First-principles data

(10-17) Nb$_{4}$SnBa$_{6}$O$_{18}$ surface [R-3m, rhombohedral], outermost layer a half-occupied layer of O, subsurface NbO$_{2}$, 2 O and Nb, from the bulk band edges by r2SCAN meta-GGA => ionization potential 5.7 eV
(10-11) Mg$_{2}$CaAs$_{2}$ surface [P-3m1, trigonal], outermost layer Mg, subsurface As by r2SCAN meta-GGA => vertical relaxation of surface magnesium (negative towards the centre of the slab) -0.27 Å
(10-11) Mg$_{9}$Ca$_{2}$Ba surface [R-3m, rhombohedral], outermost layer Ca, subsurface Mg and, on the other side, outermost layer Mg, subsurface 2 Mg, Mg and 2 Mg by r2SCAN meta-GGA => γ$_{avg}$ 0.70 J/m², half the trace of the mean surface stress tensor (tensile positive) 0.3 N/m
Mg$_{2}$Si$_{2}$AsP$_{3}$ [C2, monoclinic], substitutional Pm on the Mg site (PmMg), Δμ at the growth limit of lowest defect ΔH$_{f}$ by r2SCAN with HSE06 band edges => defect formation energy at the valence band maximum (q = +1) 0.80 eV, defect formation energy at the valence band maximum (q = 0) 2.68 eV, defect formation energy at the valence band maximum (q = -1) 5.15 eV
C14H28Cu2O20 [P-1], (011) surface, ending in H (out of H3O2) over half a plane of O, 2 H (out of H4O), H, H2O (out of H4O), half a plane of O, CuO, O, H, H2O2 (out of H3O2) and H, from the bulk band edges by HSE06 hybrid DFT => ionization potential 6.4 eV
(10-10) Al$_{3}$Pd$_{2}$Ca surface [P6/mmm, hexagonal], outermost layer a half-occupied layer of Al, subsurface Pd by r2SCAN meta-GGA => vertical relaxation of surface aluminum (negative towards the centre of the slab) -0.13 Å
ZnGaInO$_{4}$ [P2/m, monoclinic], vacancy-vacancy pair (VO–VGa), atomically ordered alloy by HSE06 hybrid DFT (remark: v_Ga can rearrange into a lower defect) => pair binding energy for (v$_\text{Ga}$-v$_\text{O}$)$^{-}$ formed from v$_\text{Ga}^{3-}$ + v$_\text{O}^{2+}$ (> 0 is attractive) 3.10 eV
(021) Al$_{2}$PdY surface [Cmcm, orthorhombic], outermost layer Y, subsurface Al by r2SCAN meta-GGA => vertical relaxation of surface yttrium (negative towards the centre of the slab) -0.07 Å